DFT results

tetragonal NbSn2 [I4/mcm] / PBEsol+DMFT / highest long-lived on-site d-electron moment in the paramagnetic (PM) phase 0.163 μ_B / max. instantaneous d moment 1.747 μ_B / effective mass enhancement 1.097
rhombohedral VTa2NbC4 [R-3m], Cr at the Nb position (Cr(Nb)), 1 in 4 / PBEsol (remark: doubtful) / total spin moment m_s of the cell 1.181 μ_B
monoclinic Mg2AgInSe4 [Cm], (010) surface, 6.4 Å film / HISS / computed min. direct gap 2.200 eV
orthorhombic Ta15Nb [Cmmm], Ti at the Ta position (Ti(Ta)) (site 2 of 7), 1 in 45 / PET-MAD-S 1.6 (machine-learned potential) / ΔE_sub 0.12 eV